Calculated properties

AuC₂N₃ (space group No. 63), +1.2% biaxial strain in the (001) plane; HSE06+D3; minimum optical phonon frequency ω_min at the Γ point (imaginary modes negative): 13.16 cm-1